formula; case; theory; remark; result
gas-phase reaction Al(N(CH3)2)2I → Al(N(CH3)2)2 + I; -; CCSD(T)//PBE0-D3(BJ); not checked against measurements; ΔHr(T = 298 K) 361.3 kJ mol⁻¹
gas-phase reaction Al(dmap)(CH3)2 → Al(dmap)(CH3) + CH3; dmap: 1-dimethylamino-2-propoxide; ωB97M(2)//PBE0-D3(BJ); not checked against measurements; ΔHr(T = 298 K) 368.0 kJ mol⁻¹
Rh(CH2CHCH2)3 + SiCl4 → Rh(CH2CHCH2)2Cl + SiCl3CH2CHCH2 (gas-phase ligand exchange); -; ωB97M-V//ωB97X-D3(BJ); not checked against measurements; "ΔHr(T = 298 K) 26.7 kJ mol⁻¹; ΔGr at 1 bar and 100 °C 7.0 kJ mol⁻¹; ΔGr at 1 bar and 200 °C 2.9 kJ mol⁻¹; ΔGr at 1 bar and 300 °C -1.0 kJ mol⁻¹; ΔGr at 1 bar and 400 °C -4.6 kJ mol⁻¹"
vapor-phase oxidative addition (OA) step Co(CH2CHCH2)(CO)2 + SiH2Cl2 → Co(CH2CHCH2)(SiH2Cl)Cl(CO)2; -; r2SCAN-D4//ωB97X-D3(BJ); "the same calculation in ωB97M-V missed its lab check on transition metals' reaction enthalpies; a species has a lower, rearranged form"; ΔHr(T = 298 K) 11.9 kJ mol⁻¹
gas-phase reaction W(NtBu)2Et2 → W(NtBu)2HEt + C2H4; -; PBE0-D3(BJ); not checked against measurements; "298 K reaction enthalpy 128.2 kJ mol⁻¹; ΔS(298 K, 1 bar) for the reaction 152 J/(mol K)"
gas-phase reaction Cd(OtBu)2 → Cd(OH)(OtBu) + Me2C=CH2; -; ωB97M-V//PBE0-D3(BJ); not checked against measurements; "298 K reaction enthalpy 61.7 kJ mol⁻¹; G(products) − G(reactants) at 298 K and 1 bar 4 kJ mol⁻¹; G(products) − G(reactants) at 500 K and 1 bar -37 kJ mol⁻¹; G(products) − G(reactants) at 700 K and 1 bar -78 kJ mol⁻¹"
gas-phase reaction SiI3OCH(CH3)2 → SiI2OCH(CH3)2 + I; -; PBE0-D3(BJ); not checked against measurements; "ΔHr(T = 298 K) 283.7 kJ mol⁻¹; reaction entropy change, ΔSr, at 298 K and 1 bar 150 J/(mol K)"
the gas-phase reaction AlH(CH3)F → AlHF + CH3; -; RPBE//PBE0-D3(BJ); not checked against measurements; ΔHr(T = 298 K) 310.8 kJ mol⁻¹
BCl3 + SiH3N(CH3)2 → BCl2N(CH3)2 + SiH3Cl (gas-phase ligand exchange); -; r2SCAN-D4//ωB97X-D3(BJ); not checked against measurements; ΔHr(T = 298 K) -105.9 kJ mol⁻¹
the gas-phase reaction SiH3(NsBu2) + HF → SiH3F + HNsBu2; -; ωB97M(2)//PBE0-D3(BJ); not checked against measurements; 298 K reaction enthalpy -85.0 kJ mol⁻¹
gas-phase reaction GaH2Et → GaH + C2H6; -; r2SCAN-D4//PBE0-D3(BJ); not checked against measurements; 298 K reaction enthalpy 55.7 kJ mol⁻¹
gas-phase protolysis RhCp(CO)2 + CH3OH → Rh(CH3O)(CO)2 + CpH; -; r2SCAN-D4//ωB97X-D3(BJ); the same calculation in ωB97M-V missed its lab check on transition metals' reaction enthalpies; ΔHr(T = 298 K) 162.7 kJ mol⁻¹